DFT results

Y4HfN5 in I4/m by DFT (r2SCAN) => weight gain in the first step of copper uptake 7.0 %